First-principles data

Crystal, Symmetry, Theory, Result
AuNiTi4, "P4/mmm, no. 123", r2SCAN, nearest-neighbour Ti–Ni distance 2.61 angstrom; dNN(Ti–Ti) 2.80 angstrom; nearest-neighbour Ti–Au distance 2.85 angstrom
IrInBr6, "C2, no. 5", r²SCAN+rVV10, nearest-neighbour Ir–Br distance 2.49 angstrom; nearest-neighbour In–Br distance 2.68 angstrom
Al16Ni3Y4, "P4/mmm, no. 123", r2SCAN, nearest-neighbour Ni–Al distance 2.37 angstrom; dNN(Al–Al) 2.61 angstrom; nearest-neighbour Y–Al distance 3.00 angstrom
Al2CuPd2MgY3, "Amm2, no. 38", r2SCAN, nearest-neighbour Cu–Al distance 2.57 angstrom; nearest-neighbour Mg–Cu distance 2.70 angstrom; nearest-neighbour Pd–Al distance 2.81 angstrom; nearest-neighbour Y–Pd distance 2.88 angstrom; nearest-neighbour Y–Cu distance 2.89 angstrom
Fe2YSiB, "I4mm, no. 107", r2SCAN, nearest-neighbour Fe–B distance 2.21 angstrom; nearest-neighbour Si–B distance 2.28 angstrom; nearest-neighbour Y–B distance 2.79 angstrom
LiC4PN4F2, "Pbcm, no. 57", r2SCAN, nearest-neighbour C–N distance 1.15 angstrom; nearest-neighbour P–F distance 1.60 angstrom; nearest-neighbour Li–N distance 2.03 angstrom
ternary skutterudite Ge3Ir2Se3, "R-3, no. 148", r2SCAN, nearest-neighbour Ge–Ir distance 2.39 angstrom; nearest-neighbour Ir–Se distance 2.51 angstrom
Pd2P, "Fm-3m, no. 225", r2SCAN, nearest-neighbour Pd–P distance 2.46 angstrom